Computed values

| compound | space group | case | method | result |
|---|---|---|---|---|
| monoclinic ordered W₀.₁₂₅Mo₀.₈₇₅N | P2/m | uniaxially strained by +1% along [100] | r2SCAN | mean density of states in a window of roughly ±0.4 eV centred on EF 0.383 states/eV per atom |
| rhombohedral cadmium hafnate | R3c | constrained to the ZnHfO₃ lattice | HSE06@PBE | calculated smallest direct gap 4.607 eV |